Simulation summary

r2SCAN meta-GGA predicts that an O atom (bonded to 1 Ga and 2 Zn at 1.91 to 1.97 Å) in amorphous InGaZnO4 of low density (5.53 g/cm³) (defect-free, quenched sample 2) (remark: such values missed their lab check; a learned potential made the glass) has an electric quadrupole coupling constant C_Q of the O-17 nucleus of -3.36 MHz and an asymmetry parameter η of the electric field gradient tensor of 0.79.